{"compound": "Si–O bond cleavage in Si(OH)2F-OSi(OH)3 (a cluster model of SiO2) by NH2O⁻ in aqueous solution", "system": "3 additional explicit water molecules, 1 M etchant, associative mechanism", "method": "ωB97M-V/C-PCM//B3LYP-D4", "remark": "this method missed its lab check", "Gibbs energy of the reactant complex relative to the separated reactants (25 °C) [kJ/mol]": -49.9, "Gibbs energy of the first transition state relative to the separated reactants (Si-O forms and H transfer, 25 °C) [kJ/mol]": -25.1, "Gibbs energy of the intermediate relative to the separated reactants (adduct, 25 °C) [kJ/mol]": -50.5, "Gibbs energy of the second transition state relative to the separated reactants (Si-O breaks, 25 °C) [kJ/mol]": 5.9, "Gibbs energy of the product complex relative to the separated reactants (25 °C) [kJ/mol]": -33.2}
{"compound": "monoclinic HfO2", "space_group": "P21/c", "system": "interstitial Au, charge +3", "method": "r2SCAN", "remark": "such values missed their lab check, which had only other elements; the frozen core may make Hf's shifts 10 to 20% too large", "initial-state Hf 4f binding-energy shift from the perfect crystal (mean over 2 atoms 2.6 Å from the defect's centre) [eV]": 0.82, "initial-state Hf 4f binding-energy shift from the perfect crystal (mean over 2 atoms 3.0 Å from the defect's centre) [eV]": 0.91, "initial-state Hf 4f binding-energy shift from the perfect crystal (mean over 2 atoms 3.3 Å from the defect's centre) [eV]": 0.65}
{"compound": "surface reaction CHOH_ads → CH_ads + OH_ads over Mo(321)", "method": "optB88-vdW//rev-vdW-DF2", "remark": "the same calculation in rev-vdW-DF2 missed its lab check", "activation barrier from the adsorbed reactant [eV]": 0.24}
{"compound": "inward diffusion of C at the stepped Ir(211) surface", "system": "1.4 C atoms/nm², from its most stable site up to 2.15 Å deep to that 2.15 to 4.3 Å deep", "method": "RPBE + harmonic transition-state theory on rescaled rev-vdW-DF2 geometries and vibrations", "log10 of the rate constant in s⁻¹ (200 °C)": -14.3, "log10 of the rate constant in s⁻¹ (300 °C)": -9.6, "log10 of the rate constant in s⁻¹ (400 °C)": -6.3}
{"compound": "gas-phase conversion of TiBr4 to TiBr3Cl via protonolysis by HCl with release of HBr", "method": "transition-state theory with Eckart tunneling on PBE0-D3(BJ)//ωB97X-D3(BJ)", "remark": "the same calculation in ωB97M-V missed its lab check on rates", "log10 of the rate constant in cm³ molecule⁻¹ s⁻¹ (100 °C, high-pressure limit)": -18.7, "log10 of the rate constant in cm³ molecule⁻¹ s⁻¹ (200 °C, high-pressure limit)": -17.2, "log10 of the rate constant in cm³ molecule⁻¹ s⁻¹ (300 °C, high-pressure limit)": -16.3, "log10 of the rate constant in cm³ molecule⁻¹ s⁻¹ (400 °C, high-pressure limit)": -15.5}
{"compound": "wurtzite Al0.67Sc0.33N(0001) film sandwiched between two Al(111) electrodes under short-circuit boundary conditions", "system": "8 cation planes thick, ordered alloy with zigzag chains of the rarer cation, fcc Al strained to fit the film, abrupt single-domain model, with 1/3 F added for each outermost cation at its top interface, polarized away from the top interface", "method": "r2SCAN+rVV10", "remark": "not checked against measurements; an electrode reconstructed", "out-of-plane polarization in the film's middle as a share of the bulk's [%]": 96}
{"compound": "gaseous W(C2H4)(CO)5⁺", "system": "doublet, cation of: pentacarbonyl(ethylene)tungsten", "method": "ωB97X-D3(BJ)", "lowest Hirshfeld spin population on one carbonyl ligand": 0.00, "highest Hirshfeld spin population on one carbonyl ligand": 0.13}
{"compound": "bixbyite scandium oxide", "system": "copper dopant on a scandium site (CuSc), Wyckoff 8a site, 6-fold coordinated by O, mean neighbour distance 2.12 Å", "method": "DD-RSH-CAM", "remark": "less sure for a partly filled d or f shell; the host's gap may be too wide; this method missed its lab check", "transition level above valence band (+2/0) [eV]": 1.16, "transition level below conduction band (+2/0) [eV]": 6.11, "transition level above valence band (0/-1) [eV]": 2.14, "transition level below conduction band (0/-1) [eV]": 5.14, "transition level above valence band (-1/-2) [eV]": 5.77, "transition level below conduction band (-1/-2) [eV]": 1.51}
{"compound": "gas-phase ion-pair formation e⁻ + MgMe(OH) → MgMe⁺ + OH⁻ + e⁻", "method": "ωB97M-V//ωB97X-D3(BJ)", "remark": "not checked against measurements", "thermochemical threshold energy at 0 K [eV]": 9.60}
{"compound": "Pd5ZnSe", "space_group": "P4/mmm", "system": "r2SCAN structure", "method": "HSE06 + Boltzmann transport with a constant mean free path", "remark": "not checked against measurements", "transverse orbital magnetoresistance Δρ/ρ (averaged over three axes, with field times mean free path at 100 T nm) [%]": 2.3, "transverse orbital magnetoresistance Δρ/ρ (averaged over three axes, with field times mean free path at 1000 T nm) [%]": 59, "longitudinal orbital magnetoresistance Δρ/ρ (averaged over three axes, with field times mean free path at 100 T nm) [%]": 0.86, "longitudinal orbital magnetoresistance Δρ/ρ (averaged over three axes, with field times mean free path at 1000 T nm) [%]": 15}
{"compound": "Co–Bi pair (neutral atoms, isolated)", "system": "lowest state identified, spin-unrestricted SCF", "method": "scalar-relativistic r2SCAN", "remark": "spin-contaminated, so the true ground state's may differ", "net number of unpaired spins (1.8 Å apart)": 2, "net number of unpaired spins (2 Å apart)": 2}
{"compound": "formation of iPr-amd* and SiCl3* from SiCl3N(C(CH3)(NCH(CH3)2))(CH(CH3)2)* on the NiSi2(111) surface terminated by Si atoms", "system": "iPr-amd: N,N'-diisopropylacetamidinate", "method": "optB88-vdW//rev-vdW-DF2", "remark": "not checked against measurements; a lower, chelated state may have been missed", "reaction energy (each species adsorbed separately) [eV]": -1.25}